Calculated properties

O6Sr2TaV [#123]; r2SCAN; total magnetic moment per atom: 0.20 μB/atom
TiP-type hafnium monophosphide, S at the P position (site 2 of 2), 1 in 16; r2SCAN; a: 3.665 Å; lattice parameter c: 12.32 Å; mean distance between the dopant and its 6 nearest neighbours: 2.576 Å; per-atom volume change ΔV/V0: -0.264 %